Simulation summary

## MgZr2Rh (P4mm)
GGA-PBEsol results
heat of formation: -0.39 eV atom⁻¹